DFT results

Formula	Space group	Theory	Remark	Energy of formation [eV/atom]
tetragonal silver vanadium germanide AgVGe	P4/nmm, tetragonal	r2SCAN	-	0.10
trigonal B3N2As	P3m1, trigonal	MACE-MPA-0 (machine-learned potential)	-	-0.22
TiMoAl2	Imm2	BEEF-vdW	-	-0.28
monoclinic In3GaP2Sb2	C2/m, monoclinic	LDA	doubtful: it includes the strain energy of another functional's geometry	0.02
rhombohedral BaSr2In3Sn3H3	R3, rhombohedral	r2SCAN	-	-0.53
Pd3PtSi2	I-42d	MACE-MPA-0 (machine-learned potential)	-	-0.67
Zn2RhCu	P4mm	RPA@r²SCAN	-	-0.17
tetragonal CdCu4 intermetallic	I4/m, tetragonal	r2SCAN	-	0.06
orthorhombic Ti3Ta2NbV3Ru3	Cmm2, orthorhombic	PBEsol	-	-0.32
cubic ScHfAu2 intermetallic	Fm-3m, cubic	LDA	doubtful: it includes the strain energy of another functional's geometry	-0.66
monoclinic CdZn3Se3Te	Cm, monoclinic	OFR2	-	-0.62
rhombohedral palladium silicide Pd3Si2	R-3m, rhombohedral	r²SCAN+SOC	-	-0.34
rhombohedral Sn2CGe	R3m, rhombohedral	HSE06	-	0.69
trigonal calcium iridium platinum oxide CaIrPtO6	P312, trigonal	HSE06	-	-1.13
tetragonal MgCu2GeO4	I-4, tetragonal	PBEsol	-	-1.35
tetragonal manganese aluminum silicide MnAlSi	I4/mmm, tetragonal	r2SCAN	-	-0.15